Calculated properties

The band of the symmetric C-H stretch of CH3 bonded to C (6 modes per cell) at the reacting site after the step O-H* + Hf(OiPr)4 → O-Hf(OiPr)3* + iPrOH on hydroxylated (101) face of α-cristobalite SiO₂ with 4.9 OH nm⁻² present as single silanols (1.6 nm² cell) was studied in PBEsol (remark: not checked against measurements; another conformer than in r2SCAN+rVV10; the product may have lower forms; rough, from few k-points), where its infrared intensity (per cell, summed over both in-plane directions) equals 92 km/mol.
Within PBEsol, the band of the rock of AsH2 bonded to Si (one mode per cell) at the reacting site after the step AsH3(g) → AsH2* + H* (at the two atoms of one dimer (bare Si and bare Sn)) on clean 2×1-reconstructed Si(001) surface (2.4 nm² cell) (remark: not checked against measurements; the product may have lower forms) is found to have an infrared intensity (per cell, field normal to the surface) of 4.1 km/mol.
Within PBEsol, the band of the rock of CH3 bonded to N (the 4th highest in wavenumber of 4 such; 5 modes per cell) at the reacting site after the step N-H* + Hf(NMe2)4 → N-Hf(NMe2)3* + HNMe2 on amorphous Si3N4 with 4.3 NH2 and 4.3 NH per nm² (1.2 nm² cell) (remark: not checked against measurements; one small patch, and a learned potential made the glass; the product may have lower forms) is found to have an infrared intensity (per cell, field normal to the surface) of 20 km/mol.
Within PBEsol, the band of the O-H stretch of hydrogen-bonded OH bonded to two Al (the higher in wavenumber of 2 such; 2 modes per cell) at the reacting site after the step O-H* + MoOCl4 → O-MoOCl3* + HCl on hydroxylated alpha-Al₂O₃ (0001) carrying 15.3 × 10¹⁴ bridging OH/cm² (1.4 nm² cell) (remark: not checked against measurements; the product may have lower forms) is found to have an infrared intensity (per cell, field normal to the surface) of 82 km/mol.
Within r²SCAN+rVV10, the band of the antisymmetric Al-N stretch of N bonded to three Al and Si (mixed with the skeletal bend at Al bonded to four N; the higher in wavenumber of 2 such; 2 modes per cell) at the reacting site after the step SiMe3(NMe2) → SiMe3* + NMe2* on bare AlN(10-10) (0.9 nm² cell) (remark: not checked against measurements; the product may have lower forms) is found to have an infrared intensity (per cell, field normal to the surface) of 0.0 km/mol.
Within r²SCAN+rVV10, the band of the bend of CH bonded to two C and Cu (the 5th highest in wavenumber of 8 such; one mode per cell) at the reacting site after the step RuCp2 → Ru(C5H5)* + C5H5* on clean Cu(111) (0.9 nm² cell) (remark: not checked against measurements; the product may have lower forms) is found to have an infrared intensity (per cell, field normal to the surface) of 0.0 km/mol.
The band of the skeletal bend at N bonded to two C and Ge (mixed with the Ge-N stretch of N bonded to two C and Ge; motion of the slab's own bonds; one mode per cell) at the reacting site after the step SiMe3(NMe2) → SiMe3* + NMe2* on clean Ge(100)-p(2×2) with buckled dimers (1.3 nm² cell) was studied in PBEsol (remark: not checked against measurements; the product may have lower forms), where its infrared intensity (per cell, field normal to the surface) equals 1.1 km/mol.
The band of the bend of OH bonded to two Hf (the lower in wavenumber of 2 such; 2 modes per cell) at the reacting site before the step O-H* + Si(nPr)Cl3 → O-Si(nPr)Cl2* + HCl on hydroxylated m-HfO₂(1̄11) with 2.3 terminal and 2.3 bridging OH groups per nm² (1.3 nm² cell) was studied in PBEsol (remark: not checked against measurements; rough, from few k-points), where its infrared intensity (per cell, summed over both in-plane directions) equals 270 km/mol.
Within PBEsol, the band of the antisymmetric C-H stretch of CH3 bonded to Si (6 modes per cell) at the reacting site after the step SiMe3(NMe2) → SiMe3* + NMe2* on bare InAs(110) (1.6 nm² cell) (remark: not checked against measurements; the product may have lower forms; rough, from few k-points) is found to have an infrared intensity (per cell, summed over both in-plane directions) of 14 km/mol.
Within rev-vdW-DF2, the band of the bend of OH bonded to two Zn (the lower in wavenumber of 2 such; one mode per cell) at the reacting site before the step O-H* + O-ZnEt* → (O)2Zn* + C2H6 (earlier: ZnEt2 binds at O-H and loses Et as C2H6) on a-InGaZnO₄ terminated by OH at an areal density of 6.9 nm⁻² (1.2 nm² cell) (remark: not checked against measurements; one small patch, and a learned potential made the glass; less sure, as it couples to atoms that were held) is found to have an infrared intensity (per cell, field normal to the surface) of 4.2 km/mol.
Within rev-vdW-DF2, the band of the antisymmetric deformation of CH3 bonded to N (mixed with the umbrella of CH3 bonded to N; the lower in wavenumber of 2 such; one mode per cell) at the reacting site after the step Ti(NMe2)4 → Ti(NMe2)3* + NMe2* on clean Ir(111) (1.0 nm² cell) (remark: not checked against measurements; the product may have lower forms) is found to have an infrared intensity (per cell, field normal to the surface) of 0.0 km/mol.
The band of the up-and-down vibration of H bonded to three Mo (mixed with the in-plane vibration of H bonded to three Mo; one mode per cell) at the reacting site after the step aniline → NHPh* + H* (aniline dissociates at a bond to H) on bare Mo(110) (1.1 nm² cell) was studied in r²SCAN+rVV10 (remark: not checked against measurements; the product may have lower forms), where its infrared intensity (per cell, field normal to the surface) equals 0.3 km/mol.